Computed values

Task: estimate the DD-r2SCANH result for orthorhombic Al1 As2 Ga3 P2 (Pmm2) (pressurized to 1 GPa).
Answer: computed smallest direct gap 2.266 eV